Simulation summary

Calculations on 2H-WTe2 in P63/mmc (-3% biaxial strain in the (0001) plane) with rev-vdW-DF2 yield a volume of 25 Å3/atom. Calculations on luzonite Ga0.75Al0.25As with PBEsol yield a volume of 23 Å3/atom. Calculations on HfTa2Mo2C5 in C2/m, #12 (+1.5% shear, axes [100] and [010]) with PBE yield a nearest-neighbor distance averaged over all atoms of 2.176 Å, a shortest bond length from Mo to its first coordination sphere of 2.152 Å and a distance from molybdenum to the furthest atom in its first coordination sphere of 2.344 Å. With PBE, we obtain for IrCu in P6_3/mmc, #194 a DOS near EF (about ±0.2 eV) of 1.217 states/eV per atom and an average Fermi velocity of 3.036 10⁵ m/s. Calculations on ordered Mg0.5Zn0.5O in P-4m2, #115 (biaxial ε∥ = -0.5%, (001) plane) with PBE yield an a of 3.267 Å, a c of 4.584 Å, a mass per unit volume of 4.131 g cm⁻³, a nearest-neighbor distance averaged over all atoms of 1.990 Å, a shortest bond length from O to its first coordination sphere of 1.985 Å and a distance from oxygen to the furthest atom in its first coordination sphere of 2.006 Å. With rev-vdW-DF2, we obtain for ZrSnPtSe6 in R3, #146 (biaxial ε∥ = +0.8%, (0001) plane) an a of 6.568 Å, a c of 18.04 Å, a mass per unit volume of 6.495 g cm⁻³, a nearest-neighbor distance averaged over all atoms of 2.591 Å, a shortest bond length from Sn to its first coordination sphere of 2.730 Å and a distance from tin to the furthest atom in its first coordination sphere of 2.759 Å. With PBE, we obtain for ZnSnCSe in I2_12_12_1, #24 (+0.75% uniaxial strain parallel to [010]) an a of 5.215 Å, a cell parameter along the b axis of 5.366 Å, a c of 11.40 Å, a mass per unit volume of 5.729 g cm⁻³, a nearest-neighbor distance averaged over all atoms of 2.236 Å and a shortest bond length from C to its first coordination sphere of 2.061 Å. Calculations on ordered Mg0.2Zn0.8O in C2/m, #12 with HSE06@PBE yield a calculated electronic band gap of 3.2 eV. As measured, Mg0.2Zn0.8O (alloy, wurtzite, P63mc) has an optical gap of 3.75 eV (film, 300 K, nominal composition, Mg fraction 0.1725 by EDX, Tauc plot of absorption).